Computed values

Ba₃Ir(CN)₃ (P6₃/m, No. 176), at a temperature of 300 K; r²SCAN; median free path (heat carriers): 22 nm; median lifetime (heat carriers): 14 ps
LiLa(CN₂)₂ (P2₁/m, No. 11), at a temperature of 300 K; r²SCAN; median free path (heat carriers): 26 nm; median speed (heat carriers): 2.6 km/s; median lifetime (heat carriers): 9.3 ps
VSbO₅ (C2/c, No. 15), at a temperature of 600 K; r²SCAN; median free path (heat carriers): 4.4 nm; median speed (heat carriers): 2.8 km/s; median lifetime (heat carriers): 1.6 ps
Mn(SeO₄)₂ (C2/m, No. 12), at a temperature of 300 K; r²SCAN+rVV10; median free path (heat carriers): 6.1 nm; median lifetime (heat carriers): 2.0 ps
V(SO4)2 (C2/m), at 300 K; r²SCAN+U+rVV10; median free path (heat carriers): 8.5 nm; median lifetime (heat carriers): 2.4 ps
CoSb₃ (Im3̄, No. 204), at a temperature of 600 K; r²SCAN; median free path (heat carriers): 97 nm; median speed (heat carriers): 2.5 km/s; median lifetime (heat carriers): 32 ps
Y₂Mo₄O₁₅ (P2₁/c, No. 14), at a temperature of 300 K; r²SCAN; median free path (heat carriers): 22 nm; median lifetime (heat carriers): 7.6 ps
skutterudite IrSb₃, at a temperature of 300 K; r²SCAN; median free path (heat carriers): 250 nm; median speed (heat carriers): 2.4 km/s; median lifetime (heat carriers): 73 ps